{"formula": "Na4Li(SO4)2F", "sg": "I-4, no. 82", "xc": "HSE06 hybrid DFT", "calculated energy gap [eV]": 7.22}
{"formula": "tolovkite (IrSbS)", "sg": "P2_13, no. 198", "xc": "DD-r2SCANH with spin-orbit coupling", "DD-r2SCANH minimum direct gap minus fundamental gap [eV]": 0.14}
{"formula": "AgNO3", "sg": "Pnma, no. 62", "xc": "GGA-PBEsol", "theoretical density [g/cm3]": 4.18, "experiment": "AgNO3 (Pbca): density = 4.4 g/cm³ (298 K)"}
{"formula": "KAuCl2", "sg": "I4/mcm, no. 140", "xc": "r2SCAN meta-GGA", "E_f [eV/atom]": -1.28}